Computed values

Crystal & Space group & Method & Relative change in magnetic moment per unit volumetric strain, (dM/M)/(dV/V) & Bulk modulus (K) [GPa] \\
\hline
GaFe$_{4}$Ti$_{3}$ & P4/mmm, No. 123 & r²SCAN & 2.52 & 107 \\
Sc2Ir2O7 & Fd-3m & r²SCAN & 0.03 & 228 \\
AlCo$_{8}$ & I4/mmm, No. 139 & r²SCAN & 0.41 & 196 \\
Rh$_{4}$MnSc$_{3}$ & R-3m, No. 166 & r²SCAN & 0.44 & 154 \\
Co$_{3}$Ba$_{2}$F$_{10}$ & C2/m, No. 12 & r2SCAN+U & 0.02 & 74.1 \\
MnNbGe & Pnma, No. 62 & r²SCAN & 2.24 & 140 \\
Al$_{8}$Fe$_{2}$Eu & Pbam, No. 55 & r²SCAN & 1.05 & 91.3 \\
Sr3Co2TaO9 & C2 & r2SCAN+U & 0.40 & 143 \\
PdFe$_{3}$ & P4/mmm, No. 123 & r²SCAN & 0.39 & 175 \\
Al$_{3}$MnTa$_{2}$ & R-3m, No. 166 & r²SCAN & 1.24 & 161 \\
ordered Sc$_{3}$Ga$_{0.5}$Al$_{0.5}$ & P4/mmm, No. 123 & r²SCAN & 0.61 & 65.6 \\
Ni3VSeS3 & R3m & r²SCAN & 1.00 & 49.7 \\
NiSrO$_{3}$ & Pm-3m, No. 221 & r2SCAN+U & 1.60 & 139 \\
EuCu3Mn4O12 & Im-3 & r2SCAN+U & 0.59 & 214 \\
TaNbVW & F-43m & r²SCAN & 3.19 & 190 \\
Sc8CoNi2 & C2/m & r²SCAN & 4.97 & 73.5 \\